According to r²SCAN+rVV10, an unsupported 8-cation-layer (101) slab cleaved from ferroelectric o-Hf₀.₅Zr₀.₅O₂ (Pca21) (spontaneous polarization along c, Hf/Zr/Hf/Zr plane sequence, top and bottom surfaces each with 5 H₂O added per 37 Å²) (remark: not checked against measurements) has a d_7,8 (cation layers numbered from the P+ surface) of 1.840 Å.
At the r²SCAN+rVV10 level, an unsupported 8-cation-layer (001) slab cleaved from ferroelectric o-ZrO₂ (Pca21) (c as polar axis, positive polar surface functionalized with OH⁻ and negative one with H⁺, areal density 1 per 27 Å² each) (remark: not checked against measurements) shows a d_7,8 (cation layers numbered from the P+ surface) of 2.510 Å.
At the r²SCAN+rVV10 level, an unsupported 8-cation-layer (001) slab cleaved from ferroelectric o-HfO₂ (Pca21) (polar axis: c, in-plane lattice: relaxed, areas: as cut, surfaces: bare, face labels: by as-cut polarization) (remark: not checked against measurements; the film left that phase as it relaxed, and what it became depends on the search) shows a d_7,8 (cation layers numbered from the P+ surface) of 2.614 Å.